Simulation summary

- SnSi7 (P21/m), -1.6% uniaxial strain along [001]: MACE-MPA-0 (machine-learned potential) total energy per atom referenced to zero strain 2.222 meV/atom, uniaxial stress σ (positive in tension) -2.014 GPa
- trigonal ordered CuGa0.5Al0.5O2 (No. 164): DFT (PBEsol) a-axis lattice constant 2.912 Å, lattice constant c 11.37 Å, mass density 5.726 g/cc, nearest-neighbor distance averaged over all atoms 1.875 Å, shortest Al–neighbor distance in the first coordination shell 1.930 Å, longest Al bond length in the first coordination shell 1.930 Å
- arsenic telluride, sheet: HSE06@PBE ionisation energy 5.0 eV
- wolframite-type nickel tungstate, biaxially strained by -1.5% in the (001) plane: r2SCAN meta-GGA m_e* 0.94 m0